## wurtzite AlN with Ca on 8.33% of the cation sites and Ti on 8.33% of the cation sites, (0001) film at +1% biaxial strain, one quasi-random Al40Ca4Ti4N48 cell
PBEsol results
remark: not checked against measurements
c-axis longitudinal acoustic velocity with piezoelectric stiffening: 9.35 km s⁻¹

## wurtzite AlN with Lu on 33.3% of the cation sites, (0001) film at -1% biaxial strain, one quasi-random Al32Lu16N48 cell
LDA results
remark: not checked against measurements
c-axis longitudinal acoustic velocity with piezoelectric stiffening: 6.58 km s⁻¹

## wurtzite AlN alloyed with Zn and Si at 8.33% and 8.33% of the cation sites, respectively, (0001) film, εxx = εyy = +3%, single SQS cell (Al40Zn4Si4N48)
r²SCAN results
remark: not checked against measurements
c-axis longitudinal acoustic velocity with piezoelectric stiffening: 10.00 km s⁻¹

## wurtzite AlN alloyed with Ga and La at 12.5% and 12.5% of the cation sites, respectively, stress-free, Al36Ga6La6N48 SQS supercell, one configuration
PBEsol results
c-axis longitudinal acoustic velocity with piezoelectric stiffening: 8.43 km s⁻¹

## wurtzite Zn0.67Mg0.33O with 4.17% Sr on the cation sublattice, stress-free, Zn30Mg16Sr2O48 SQS supercell, one configuration
r²SCAN results
remark: not checked against measurements
c-axis longitudinal acoustic velocity with piezoelectric stiffening: 6.64 km s⁻¹

## Mg/O co-substituted wurtzite Al0.67Sc0.33N (2.08% of cation sites Mg, 2.08% of anion sites O), stress-free, Al31Sc16MgN47O SQS supercell, one configuration
r²SCAN results
c-axis longitudinal acoustic velocity with piezoelectric stiffening: 8.77 km s⁻¹

## wurtzite GaN with 8.33% In on the cation sublattice, (0001) film, εxx = εyy = +1%, single SQS cell (Ga44In4N48)
r²SCAN results
remark: not checked against measurements
c-axis longitudinal acoustic velocity with piezoelectric stiffening: 7.73 km s⁻¹

## wurtzite Al0.83Sc0.17N with Ga on 50% of the cation sites, stress-free, one quasi-random Ga24Al16Sc8N48 cell
r²SCAN results
c-axis longitudinal acoustic velocity with piezoelectric stiffening: 8.33 km s⁻¹

## wurtzite GaN alloyed with Ca and Nb at 16.7% and 8.33% of the cation sites, respectively, stress-free, Ga36Ca8Nb4N48 SQS supercell, one configuration
PBEsol results
remark: not checked against measurements
c-axis longitudinal acoustic velocity with piezoelectric stiffening: 6.76 km s⁻¹

## wurtzite AlN alloyed with Ca and V at 4.17% and 2.08% of the cation sites, respectively, stress-free, Al45Ca2VN48 SQS supercell, one configuration
HSE06 results
c-axis longitudinal acoustic velocity with piezoelectric stiffening: 10.60 km s⁻¹

## wurtzite Al0.75Sc0.25N alloyed with Ca and Hf at 8.33% and 8.33% of the cation sites, respectively, stress-free, Al28Sc12Hf4Ca4N48 SQS supercell, one configuration
r²SCAN+rVV10 results
c-axis longitudinal acoustic velocity with piezoelectric stiffening: 7.76 km s⁻¹

## wurtzite AlN with 16.7% Y on the cation sublattice, (0001) film, εxx = εyy = 0%, single SQS cell (Al40Y8N48)
LDA results
remark: not checked against measurements
c-axis longitudinal acoustic velocity with piezoelectric stiffening: 9.10 km s⁻¹

## wurtzite ZnO with 50% Mg on the cation sublattice, (0001) film, εxx = εyy = +1%, single SQS cell (Zn24Mg24O48)
r²SCAN+rVV10 results
remark: not checked against measurements
c-axis longitudinal acoustic velocity with piezoelectric stiffening: 6.81 km s⁻¹

## Hf/C co-substituted wurtzite Al0.75Sc0.25N (4.17% of cation sites Hf, 4.17% of anion sites C), stress-free, Al34Sc12Hf2C2N46 SQS supercell, one configuration
r²SCAN+rVV10 results
c-axis longitudinal acoustic velocity with piezoelectric stiffening: 8.62 km s⁻¹

## P6_3mc AlN, fully relaxed cell
LDA results
c-axis longitudinal acoustic velocity with piezoelectric stiffening: 10.99 km s⁻¹

## wurtzite GaN with 8.33% La on the cation sublattice, (0001) film, εxx = εyy = +1%, single SQS cell (Ga44La4N48)
PBEsol results
remark: not checked against measurements
c-axis longitudinal acoustic velocity with piezoelectric stiffening: 7.17 km s⁻¹